GGA-PBEsol gives wolframite-type NiMoO4 in P2/c (+2% biaxial strain in the (010) plane, other dimensions held) (remark: not the ground state) a lowest optical phonon frequency at Γ (imaginary shown as negative) of 97.90 cm⁻¹. GGA-PBEsol gives AlIn2GaO6 in P-6m2 (on the lattice of ScIn2GaO6) a lowest optical phonon frequency at Γ (imaginary shown as negative) of 82.14 cm⁻¹. GGA-PBEsol predicts that cubic Ba₂HfFeO₆ in Fm3̄m (remark: doubtful) has a lowest optical phonon frequency at Γ (imaginary shown as negative) of 130.7 cm⁻¹. SevenNet-l3i5 (machine-learned potential) gives orthorhombic La₄CS₂ in Cmmm a lowest optical phonon frequency at Γ (imaginary shown as negative) of 70.19 cm⁻¹. rVV10 gives monoclinic WV₂S₂Se₄ in Cm a lowest optical phonon frequency at Γ (imaginary shown as negative) of 80.74 cm⁻¹. r²SCAN predicts that orthorhombic Ga₅N₂As₃ in Imm2 (fixed Ga₅N₂P₃ cell) has a lowest optical phonon frequency at Γ (imaginary shown as negative) of 57.09 cm⁻¹. GGA-PBEsol predicts that rhombohedral CdZn₄Se₂Te₃ in R3m (fixed CdZn₄S₂Te₃ cell) has a lowest optical phonon frequency at Γ (imaginary shown as negative) of 24.02 cm⁻¹. r²SCAN predicts that rhombohedral In₃Ga₂B₂Bi₇ in R3m has a lowest optical phonon frequency at Γ (imaginary shown as negative) of 17.40 cm⁻¹. rVV10 predicts that triclinic Nb₂TiSnS₈ in P1̄ (uniaxially strained by +1.5% along [001]) has a lowest optical phonon frequency at Γ (imaginary shown as negative) of -85.88 cm⁻¹. PET-OMAD-S (machine-learned potential) gives Ta4Au in Fmmm (-3% biaxial strain in the (010) plane, other dimensions held) a lowest optical phonon frequency at Γ (imaginary shown as negative) of 36.12 cm⁻¹. GGA-PBEsol gives hexagonal TaPtCu in P6̄m2 a lowest optical phonon frequency at Γ (imaginary shown as negative) of 75.62 cm⁻¹, a phonon-induced electrical resistivity parallel to the basal plane at 300 K of 23.19 micro-ohm cm, a phonon-limited electrical resistivity ρc at 300 K of 16.55 micro-ohm cm, an electron-phonon coupling constant λ of 0.623 and an average distance an electron travels between collisions at 300 K of 4.528 nm. MACE-MPA-0 (machine-learned potential) predicts that cubic MgAuAgIn in F4̄3m has a lowest optical phonon frequency at Γ (imaginary shown as negative) of 67.93 cm⁻¹.